Calculated properties

Q: What does HSE06 ΔSCF on r2SCAN+rVV10 geometries give for a surface Al atom (bonded to 3 O, and to F of the adsorbate; 0.2 Å above the adsorbate-free surface's top heavy atom) beside intact adsorbed octafluorocyclobutane on clean α-Al₂O₃(0001) (coverage 0.73 per nm²) (remark: its lab check passed, but had no case like this; its calibration, in a metal, may not carry over)?
A: The Al 2p3/2 BE (vs. E_vac of the adsorbate-free surface, one-point calibration to experiment) is 79.04 eV.

Q: What does r2SCAN ΔSCF on r2SCAN+rVV10 geometries give for a surface Al atom (bonded to 6 Ru and 4 Al, and to Cl of the adsorbate; level with the adsorbate-free surface's top heavy atom) beside reacted AlMe2Cl (split into C2H6Al (on Ru) and Cl (on Al and Ru)) on bare RuAl(110) surface (coverage 1.00 per nm²) (remark: its lab check passed, but had no case like this; its calibration, in a metal, may not carry over; other products may be lower)?
A: The Al 2p3/2 binding energy (referenced to the Fermi level, calibrated to one measured line) is 72.41 eV.